formula	case	method	remark	result
CH3NC(CH3)O adsorbed on the Ru (10-15) facet	-	optB88-vdW//rev-vdW-DF2	the same calculation in rev-vdW-DF2 missed its lab check	ΔE_form (ref. CH4(g), NH3(g), H2O(g), H2(g)) 0.97 eV
single N2 molecule in an interstitial position in amorphous InGaZnO4	void-adjacent site, q = 0 geometry: N2 molecule, no metal bond on one N, d(N–Zn) = 2.38 Å for the other, EF = E_CBM, referenced to gas-phase N2	r2SCAN	a learned potential made the glass; not checked against measurements; without dispersion; one site in one model	formation energy in charge state 0 1.09 eV
CHOH adsorbed on the Mo (111) facet	-	rev-vdW-DF2	this method missed its lab check	formation energy relative to CH4(g), H2O(g) and H2(g) 1.04 eV
IrCp adsorbed on Ir(111) precovered with 5.8 O per nm²	1.03 nm² cell	r2SCAN+rVV10//rev-vdW-DF2	the same calculation in rev-vdW-DF2 missed its lab check on clean surfaces	formation energy with Ir(s), CH4(g) and H2(g) as reference states 5.65 eV; change in adsorption energy relative to the clean surface (positive = weaker binding) 0.25 eV
CHNH on Al/Sc-terminated Al3Sc(111)	-	RPBE//rev-vdW-DF2	the same calculation in rev-vdW-DF2 missed its lab check	formation energy relative to CH4(g), NH3(g) and H2(g) 1.65 eV
C2H5 on Co/Si-terminated CoSi2(110)	-	optB88-vdW//rev-vdW-DF2	the same calculation in rev-vdW-DF2 missed its lab check	ΔE_form (ref. CH4(g) and H2(g)) 0.70 eV